Simulation summary

Task: estimate the r2SCAN meta-GGA result for hcp Ru (21-31) twin boundary, Mg segregant (substitutional at the most compressed Ru site, one solute per 0.93 nm²) (remark: this method missed its lab check).
Answer: segregation energy relative to a substitutional site in bulk Ru (negative = favorable segregation) -0.20 eV